crystal, symmetry, case, method, remark, result
Al(Me-amd)(C2H5) adsorbed on Al-terminated RuAl(100), -, "Me-amd: N,N'-dimethylacetamidinate", RPBE//rev-vdW-DF2, the same calculation in rev-vdW-DF2 missed its lab check, formation energy w.r.t. Al(s) + CH4(g) + NH3(g) + H2(g) 6.05 eV
gas-phase dissociative ionization e⁻ + GeCl3(OPh) → GeCl3 + OPh⁺ + 2 e⁻, -, -, PBE0-D3(BJ)//ωB97X-D3(BJ), not checked against measurements, reaction threshold energy from thermochemistry at 0 K 11.38 eV
TaC, Fm-3m, "Ni migration by the vacancy mechanism, on Ta's site, paired with a vacancy of Ta", RPBE on r2SCAN geometries, not checked against measurements, solute–vacancy binding energy (positive = attractive) -0.13 eV
monoclinic HfO2, #14, "Si_Hf defect, charge -1, spin 1/2, about C1 symmetry, nucleus: Hf with 7 O at 2.03 to 2.24 Å, 3.46 Å from the atom with the most spin", HSE06 hybrid DFT, the isotropic part lacks core polarization, ¹⁷⁷Hf isotropic hyperfine parameter a_iso 15.3 MHz; ¹⁷⁷Hf anisotropic hyperfine parameter b (A∥ = a + 2b) 0.95 MHz
"NH2 adsorbed on GaN(0001), with NH2 on three in four of the top Ga atoms and NH3 on the rest", -, "adsorbed without dissociation, 0.95/nm²", RPBE-D3//r2SCAN+rVV10, not checked against measurements; the slab has an unscreened polarization field, adsorption energy E_ads (negative = exothermic) -0.30 eV
In-Ga-O in the amorphous phase (In:Ga at. ratio 3:1), -, "In atom (bonded to 6 O at 2.07 to 2.59 Å), quenched structure 1, no defects", HSE06 on r2SCAN geometries, "such values missed their lab check, which had only other elements; a learned potential made the glass", ¹¹⁵In NMR quadrupolar coupling parameter C_Q 302 MHz
CH3NCO on Ru(10-11), -, -, rev-vdW-DF2, this method missed its lab check, "E_ads (negative if bound) -2.19 eV; formation energy ΔEf with respect to gaseous CH4, NH3, H2O and H2 1.50 eV"
hydroxylated α-cristobalite SiO2(101) with 4.9 single silanols per nm², -, "reaction O-H* + Cu(dmap)2 → O-Cu(dmap)* + Hdmap (first ligand exchange; dmap = 1-dimethylamino-2-propoxo), 1.63 nm² slab cell", RPBE//r2SCAN+rVV10, r2SCAN+rVV10 missed its lab check on barriers, forward reaction barrier from the adsorbed state 0.22 eV; saddle-point energy relative to the separated reactants 0.03 eV; reverse activation barrier measured from the adsorbed final state -0.02 eV; overall energy barrier including desorption (largest rise from any state to a later one) 0.24 eV
Cl substituting for Ti at the (011) twin boundary in C54 TiSi2, -, "substituting on the most compressed Ti site, one solute atom per 1.13 nm², with a the shortest axis and c the longest", r2SCAN meta-GGA, not checked against measurements; the solute relaxes over 1 Å off that site, segregation energy from substitutional solution in the TiSi2 bulk (negative when the solute is bound) -0.15 eV
one Pd atom on a substrate-free 1H-MoTe2 single layer with an isolated Te vacancy in the upper atomic plane of Te, -, -, rev-vdW-DF2 on r2SCAN+rVV10 geometries, not checked against measurements, "penetration barrier from above, relative to the landing site 3.25 eV; crossing barrier from the lower face to the upper face, with the landed adatom as initial state 1.26 eV"
anatase TiO2, -, "Al_Ti defect, charge +1, spin 1, about Cs symmetry, nucleus: O with 1 Al at 1.87 Å and 2 Ti at 1.88 to 2.04 Å, 2.65 Å from the atom with the most spin, mean of 2 alike", DD-PBE0 on HSE06 geometries, "a lower, rearranged state exists", "isotropic ¹⁷O HFCC -5.09 MHz; axial component of the ¹⁷O hyperfine tensor, (A∥ − A_iso)/2 -3.89 MHz; electric quadrupole interaction constant eQV_zz/h of O-17 -1.51 MHz; spin density integrated over the atom's Voronoi cell 0.054 electrons"
tetragonal CuAl2, #140, "freestanding 0.71-nm-thick (110)-oriented thin film, atomic layers: 7, termination: Al on Cu (both surfaces), as-cut outer layer spacing: 0.77 Å", r2SCAN meta-GGA, this method missed its lab check on elements' work functions, work function Φ 4.55 eV